First-principles data

Formula & Space group & System & Theory & Result \\
\hline
W5Ge3 (tungsten germanide) & P63/mcm & +1.5% equibiaxial strain in (0001) & DFT-PBEsol & density of states within about 0.4 eV of the Fermi energy 0.715 states/eV per atom; strain-induced change in total energy 10.21 meV per atom; avg. in-plane stress (+ = tension) 6.739 GPa \\
MoNbTi2O8 & C2/m & - & r2SCAN+rVV10 & density of states within about 0.4 eV of the Fermi energy 0.209 states/eV per atom; spin polarization around the Fermi energy 50.44 %; maximum atom-resolved spin moment 2.126 Bohr magnetons \\
KLuAg8Sb4 (potassium lutetium silver antimonide) & C2/m & - & DFT-r2SCAN & density of states within about 0.4 eV of the Fermi energy 0.168 states/eV per atom \\
intermetallic TiCuAl4 & Cmme & - & DFT-PBEsol & density of states within about 0.4 eV of the Fermi energy 0.592 states/eV per atom \\
Sr3Ru2O7 (strontium ruthenium oxide) & I4/mmm & - & DFT-r2SCAN & density of states within about 0.4 eV of the Fermi energy 0.237 states/eV per atom; spin polarization around the Fermi energy -73.66 %; maximum atom-resolved spin moment 1.481 Bohr magnetons \\
Hf3Ti4N7 (hafnium titanium nitride) & R-3m & pressurized to 4 GPa & DFT-PBE & density of states within about 0.4 eV of the Fermi energy 0.376 states/eV per atom \\
Ga4Au4SSe7 & P3m1 & - & PBE+D3(BJ) & density of states within about 0.4 eV of the Fermi energy 0.342 states/eV per atom \\
TiRuNi2Si8 (titanium ruthenium nickel silicide) & Cmmm & pressurized to 12 GPa & DFT-PBEsol & density of states within about 0.4 eV of the Fermi energy 0.290 states/eV per atom \\